compound & case & functional & remark & core-level Ru 3d5/2 binding energy (from the Fermi level, calibrated to one measured line) [eV] & core-level Ru 3d5/2 binding-energy shift (relative to the substrate's own line) [eV] \\
\hline
bare (0001)-oriented ruthenium surface & surface Ru atom (bonded to 9 Ru, and to Al of the adsorbate; level with the adsorbate-free surface's top heavy atom) beside intact adsorbed AlEt3, adsorption density 0.99 nm⁻² & RPBE ΔSCF on r²SCAN+rVV10 geometries & its lab check passed, but had no case like this; partly dissociated, with a bond stretched by over 18% & 279.54 & -0.45 \\